DFT results

DFT (r2SCAN) predicts that YNiGa$_{2}$Al$_{4}$ (space group P4/mmm) has an average Y Bader charge of 1.64 e, an average Ni Bader charge of -3.74 e, an average Ga Bader charge of -2.03 e and an average Al Bader charge of 1.54 e.

r2SCAN+rVV10 predicts that K$_{4}$SnS$_{4}$ (space group P4$_{2}$/nmc) has an average K Bader charge of 0.82 e, an average Sn Bader charge of 1.54 e and an average S Bader charge of -1.20 e.

DFT (r2SCAN) gives Sc$_{4}$CoRh (space group C2/c) an average Sc Bader charge of 1.31 e, an average Co Bader charge of -2.29 e and an average Rh Bader charge of -2.96 e.

DFT (r2SCAN) predicts that Y$_{15}$HfO$_{24}$ (space group C2) has an average Y Bader charge of 2.18 e, an average Hf Bader charge of 2.67 e and an average O Bader charge of -1.48 e.

r2SCAN+U gives orthoferrite EuFeO$_{3}$ an average Eu Bader charge of 2.07 e, an average Fe Bader charge of 1.89 e and an average O Bader charge of -1.32 e.

DFT (r2SCAN) gives rock-salt SnS an average Sn Bader charge of 1.06 e and an average S Bader charge of -1.06 e.

DFT (r2SCAN) gives Sr2Ni3PdAs4 (space group P-4m2) an average Sr Bader charge of 1.39 e, an average Ni Bader charge of -0.06 e, an average Pd Bader charge of -0.37 e and an average As Bader charge of -0.56 e.

DFT (r2SCAN) gives LaNiRhIn$_{2}$ (space group P4/nmm) an average La Bader charge of 1.57 e, an average Ni Bader charge of -0.72 e, an average Rh Bader charge of -0.91 e and an average In Bader charge of 0.03 e.

DFT (r2SCAN) predicts that Ag$_{3}$ReCl$_{2}$F$_{6}$ (space group C2/m) has an average Ag Bader charge of 0.71 e, an average Re Bader charge of 2.87 e, an average Cl Bader charge of -0.54 e and an average F Bader charge of -0.65 e.

DFT (r2SCAN) predicts that Am$_{6}$WO$_{12}$ (space group R-3) has an average Am Bader charge of 2.06 e, an average W Bader charge of 3.10 e and an average O Bader charge of -1.29 e.

r2SCAN+rVV10 predicts that C6H6CoN8O4 (space group C2/c) has an average Co Bader charge of 1.46 e, an average C Bader charge of 1.06 e, an average O Bader charge of -1.26 e, an average N Bader charge of -0.46 e and an average H Bader charge of 0.16 e.

r2SCAN+rVV10 predicts that NaAgHgCl4 (space group Imma) has an average Na Bader charge of 0.88 e, an average Ag Bader charge of 0.63 e, an average Hg Bader charge of 0.93 e and an average Cl Bader charge of -0.61 e.

r2SCAN+rVV10 gives AcAgTeSe (space group R-3m) an average Ag Bader charge of 0.18 e, an average Ac Bader charge of 1.97 e, an average Te Bader charge of -0.86 e and an average Se Bader charge of -1.29 e.

DFT (r2SCAN) gives SrAu$_{2}$Ga (space group R-3m) an average Sr Bader charge of 1.47 e, an average Au Bader charge of -0.94 e and an average Ga Bader charge of 0.42 e.

DFT (r2SCAN) predicts that AgRhSe4 (space group P2/m) has an average Ag Bader charge of 0.40 e, an average Rh Bader charge of 0.33 e and an average Se Bader charge of -0.18 e.

DFT (r2SCAN) predicts that Ti$_{4}$VN$_{5}$ (space group C2/m) has an average Ti Bader charge of 1.86 e, an average V Bader charge of 1.57 e and an average N Bader charge of -1.81 e.

DFT (r2SCAN) gives AuZn$_{3}$ (space group P6$_{3}$/mmc) an average Au Bader charge of -0.91 e and an average Zn Bader charge of 0.30 e.

DFT (r2SCAN) predicts that HfTaB$_{4}$ (space group P6/mmm) has an average Hf Bader charge of 1.66 e, an average Ta Bader charge of 1.54 e and an average B Bader charge of -0.80 e.

DFT (r2SCAN) gives Ce$_{6}$Pd$_{12}$In$_{5}$ (space group P6$_{3}$/mcm) an average Ce Bader charge of 1.49 e, an average Pd Bader charge of -0.85 e and an average In Bader charge of 0.25 e.

DFT (r2SCAN) predicts that CaZnF$_{4}$ (space group Cmc2$_{1}$) has an average Ca Bader charge of 1.72 e, an average Zn Bader charge of 1.51 e and an average F Bader charge of -0.81 e.

r2SCAN+U predicts that Mg2FeMoO6 (space group #1) has an average Mg Bader charge of 1.76 e, an average Fe Bader charge of 1.51 e, an average Mo Bader charge of 2.89 e and an average O Bader charge of -1.32 e.

DFT (r2SCAN) predicts that Zr$_{6}$CuBi$_{2}$ (space group P-62m) has an average Zr Bader charge of 0.91 e, an average Cu Bader charge of -2.02 e and an average Bi Bader charge of -1.72 e.

r2SCAN+rVV10 predicts that Y2SnSe4 (space group Cmcm) has an average Y Bader charge of 1.96 e, an average Sn Bader charge of 1.04 e and an average Se Bader charge of -1.24 e.

DFT (r2SCAN) gives CaYGa (space group Pnma) an average Ca Bader charge of 1.25 e, an average Y Bader charge of 1.35 e and an average Ga Bader charge of -2.60 e.